r2SCAN meta-GGA gives a film of a-Al0.6Hf0.4O1.7 on InGaAs2 (remark: a learned potential made the glass; this method failed its lab check) a volumetric mass density of the gate dielectric of 5.740 g/cm3 and an ion-clamped dielectric constant of the insulator of 3.253.
r2SCAN meta-GGA gives a film of a-SiO1.71N0.19 on Si (remark: a learned potential made the glass; this method failed its lab check) a volumetric mass density of the gate dielectric of 2.292 g/cm3 and an ion-clamped dielectric constant of the insulator of 2.270.